Simulation summary

With r2SCAN, with independent particles, we obtain for YRhIn5 in No. 123 a film's extinction coefficient k at 248 nm of 2.42 and a film's refractive index n at 248 nm of 1.33.
With r2SCAN with the gap of HSE06, with independent particles, we obtain for inverse spinel NiFe2O4 in No. 74 a film's extinction coefficient k at 248 nm of 1.22 and a film's refractive index n at 248 nm of 2.93.
With r2SCAN, with independent particles, we obtain for Cr3MnAl2 in No. 123 a film's extinction coefficient k at 248 nm of 2.30 and a film's refractive index n at 248 nm of 1.83.
With r2SCAN with the gap of HSE06, with independent particles, we obtain for Tb7MnI12 in No. 148 a film's extinction coefficient k at 248 nm of 0.87 and a film's refractive index n at 248 nm of 2.40.
Calculations on Mn2CrSbO6 in No. 146 with r2SCAN+U with the gap of HSE06, with independent particles yield a film's extinction coefficient k at 248 nm of 0.37 and a film's refractive index n at 248 nm of 2.31.
Calculations on Sc3RuAg2 in No. 65 with r2SCAN, with independent particles yield a film's extinction coefficient k at 248 nm of 2.25 and a film's refractive index n at 248 nm of 1.66.
With r2SCAN, with independent particles, we obtain for CaMn2Al10 in No. 69 a film's extinction coefficient k at 248 nm of 2.96 and a film's refractive index n at 248 nm of 1.05.
Calculations on HoMn6Sn6 in No. 191 with r2SCAN, with independent particles yield a film's extinction coefficient k at 248 nm of 2.64 and a film's refractive index n at 248 nm of 1.86.